Formula  Symmetry  Case  Functional  Result
ordered Mg₀.₂Cd₀.₈Te(11-20) slab  R3m  6.9 Å thick  SG4  calculated energy band gap 1.69 eV
LaRh₂GaGe  I4mm  neutral Ga_Ge, supercell of 25 atoms  HSE06  density of electronic states g(E) within roughly 0.4 eV on either side of the Fermi level 0.389 states/eV per atom
Zr4TiN5  I4/m  (110) surface, 20.1 Å film  HSE06  work function 2.12 eV
ordered Sn₀.₅Ge₂.₅N₄  I-4  neutral Sn_Ge (site 2 of 2), 28-atom supercell, referenced to the pure elements  MACE-MPA-0 (machine-learned potential)  defect formation energy 0.24 eV